{"formula": "tetragonal Ti₃Fe₂Ga", "sg": "P4/mmm", "xc": "hybrid DFT (HSE06)", "lowest optical phonon at the zone centre (negative if imaginary) [cm⁻¹]": 103.9}
{"formula": "monoclinic AuGeTe₄", "sg": "C2/m", "case": "(010) plane strained biaxially by -1.2%", "xc": "DFT (r2SCAN)", "remark": "without LO-TO splitting", "highest zone-center phonon [cm-1]": 156}
{"formula": "tetragonal Mg₅Se₂Te₃", "sg": "I4̄m2", "xc": "hybrid DFT (HSE06)", "electron effective mass [m_e]": 0.20}
{"formula": "trigonal ZnHfN₂", "sg": "P3m1", "case": "5 GPa", "xc": "hybrid DFT (HSE06)", "theoretical band gap [eV]": 3.41}
{"formula": "tetragonal InGa₂P₃", "sg": "I4̄m2", "xc": "CAM-B3LYP", "volume [Å³/atom]": 21.5}
{"formula": "cubic NbAl", "sg": "P2₁3", "xc": "rSCAN", "theoretical band gap [eV]": 0.00}
{"formula": "triclinic MgGaAlSe₂STe", "sg": "P1", "xc": "DFT (PBEsol)", "static dielectric constant": 9.5}
{"formula": "rhombohedral GeSb₂Te₄", "sg": "R3m", "xc": "r2SCAN+rVV10", "lowest optical phonon at the zone centre (negative if imaginary) [cm⁻¹]": 35.40}